DFT results

FeNbO4 (space group C2/m) / the RPA on the spins' coupling (on r²SCAN+U's orbitals) / E_AFM − E_FM (RPA) -81 meV per magnetic atom
(105) ThRu2Si2 surface (space group I4/mmm) / r²SCAN / electron work function 3.63 eV
AlGeTe3 (space group R-3) / r²SCAN+rVV10 / mean atomic volume 29.5 Å³/atom
Y4AsS3 (space group I4/mmm) / r²SCAN / theoretical density 4.96 g cm⁻³ / signed distance to the hull of all other phases (positive above) -1 meV atom⁻¹ / atomization energy per atom 5.70 eV atom⁻¹ / DOS(E_F) 0.41 per eV per atom
Sr2SiS4 (space group P21/m) / the RPA on formation and cohesion (on r²SCAN's orbitals) / cohesive energy E_coh from ACFDT-RPA 4.48 eV atom⁻¹ / formation energy E_f at the RPA level -1.84 eV atom⁻¹
CoTeO4 (space group P21/c) / r²SCAN / theoretical density 6.24 g cm⁻³ / signed distance to the hull of all other phases (positive above) 22 meV atom⁻¹ / atomization energy per atom 4.20 eV atom⁻¹
ZnMnFe4O8 (space group F-43m) / r²SCAN+U / magnetic moment per atom 1.07 μ_B/atom [experiment: Mn0.5Zn0.5Fe2O4 (alloy, spinel, Fd-3m): saturation moment per atom 1 μB]
Be2Si2As3P (space group C2) / diffusion Monte Carlo on cohesion (with LDA's fixed nodes, against r²SCAN) / ΔE_coh (DMC − DFT) -0.08 eV atom⁻¹
(100) Dy4CoAl surface (space group F-43m) / r²SCAN / surface energy σ 1.26 J m⁻²
Cu2MoO5 (space group C2/m) / r²SCAN+U / mean atomic volume 13.4 Å³/atom
(110) Hf5Te4 surface (space group I4/m) / r²SCAN+rVV10 / electron work function 3.52 eV
NaAlH4 (space group I41/a) / r²SCAN / magnetic moment per atom 0.00 μ_B/atom
Ba2Sc2O5 (space group Ima2) / HSE06 / theoretical minimum direct energy gap 4.19 eV
Co3O2F4 (space group P21/c) / r²SCAN+U / max. atomic moment 2.80 μB / magnetic polarization J 0.00 T / ferromagnetic stabilization energy relative to the lowest competing magnetic order -155 meV per magnetic atom
KScO2 (space group R-3m) / r²SCAN / E_rel (chalcopyrite) 100 meV atom⁻¹
Sm2CoGa8 (space group P4/mmm) / r²SCAN (remark: 4f moments left out) / magnetic moment per atom 0.00 μ_B/atom